Computed values

compound & space group & system & functional & V/N [Å³/atom] \\
\hline
ordered MoS0.5Se1.5 & P2/m, monoclinic & - & MACE-MPA-0+D3(BJ) (machine-learned potential) & 19.6 \\
GdBS3 & Pna2_1, orthorhombic & - & PBE+U & 19.8 \\
WNbSiGe & Pmm2 & - & DFT-PBE & 16.3 \\
CrCoNi2B4 & Pm, monoclinic & -1.5% biaxial strain parallel to (001) & DFT-PBE & 8.0 \\